Al2GaN3 in Cmc21, temperature: 300, mass of: Al, mass: 69.7
functional: Boltzmann equation in r2SCAN, with Al's mass set to 69.7
off-diagonal share of the phonon thermal conductivity at 300 K from r2SCAN Boltzmann transport with one atomic species assigned a different mass: 0.14 %
four-phonon scattering fraction for heat-carrying modes at 300 K from the Boltzmann transport equation with r2SCAN and an altered atomic mass for one element: 5.1 %
phonon MFP at 50% κL accumulation at 300 K from the r2SCAN BTE with the atomic mass of one element modified: 380.8 nm
a-axis lattice thermal conductivity κ_lat at 300 K with mass substitution on one element (r2SCAN, phonon BTE): 208.49 W m-1 K-1
κl,b (300 K, BTE, r2SCAN, mass substitution on one element): 225.99 W m-1 K-1
c-axis lattice thermal conductivity at 300 K from the Boltzmann transport equation in r2SCAN with the atomic mass of one element altered: 229.52 W m-1 K-1

PbZn2SiAs4 in I-4, temperature: 300, mass of: Pb, mass: 118.7
functional: Boltzmann equation in r2SCAN, with Pb's mass set to 118.7
off-diagonal share of the phonon thermal conductivity at 300 K from r2SCAN Boltzmann transport with one atomic species assigned a different mass: 0.78 %
four-phonon scattering fraction for heat-carrying modes at 300 K from the Boltzmann transport equation with r2SCAN and an altered atomic mass for one element: 9.3 %
phonon MFP at 50% κL accumulation at 300 K from the r2SCAN BTE with the atomic mass of one element modified: 174.7 nm
a-axis lattice thermal conductivity κ_lat at 300 K with mass substitution on one element (r2SCAN, phonon BTE): 11.44 W m-1 K-1
κl,b (300 K, BTE, r2SCAN, mass substitution on one element): 11.44 W m-1 K-1
c-axis lattice thermal conductivity at 300 K from the Boltzmann transport equation in r2SCAN with the atomic mass of one element altered: 10.68 W m-1 K-1

layered NbLiO2, temperature: 300, mass of: Nb, mass: 7.0
functional: Boltzmann equation in r2SCAN, with Nb's mass set to 7
off-diagonal share of the phonon thermal conductivity at 300 K from r2SCAN Boltzmann transport with one atomic species assigned a different mass: 1.25 %
four-phonon scattering fraction for heat-carrying modes at 300 K from the Boltzmann transport equation with r2SCAN and an altered atomic mass for one element: 33.1 %
phonon MFP at 50% κL accumulation at 300 K from the r2SCAN BTE with the atomic mass of one element modified: 14.0 nm
a-axis lattice thermal conductivity κ_lat at 300 K with mass substitution on one element (r2SCAN, phonon BTE): 24.32 W m-1 K-1
κl,b (300 K, BTE, r2SCAN, mass substitution on one element): 24.32 W m-1 K-1
c-axis lattice thermal conductivity at 300 K from the Boltzmann transport equation in r2SCAN with the atomic mass of one element altered: 7.04 W m-1 K-1

pseudowollastonite-type SrSiO3, temperature: 300, mass of: Sr, mass: 19.0
functional: Boltzmann equation in r2SCAN, with Sr's mass set to 19
off-diagonal share of the phonon thermal conductivity at 300 K from r2SCAN Boltzmann transport with one atomic species assigned a different mass: 13.23 %
four-phonon scattering fraction for heat-carrying modes at 300 K from the Boltzmann transport equation with r2SCAN and an altered atomic mass for one element: 5.4 %
phonon MFP at 50% κL accumulation at 300 K from the r2SCAN BTE with the atomic mass of one element modified: 44.8 nm
a-axis lattice thermal conductivity κ_lat at 300 K with mass substitution on one element (r2SCAN, phonon BTE): 3.56 W m-1 K-1
κl,b (300 K, BTE, r2SCAN, mass substitution on one element): 3.53 W m-1 K-1
c-axis lattice thermal conductivity at 300 K from the Boltzmann transport equation in r2SCAN with the atomic mass of one element altered: 4.52 W m-1 K-1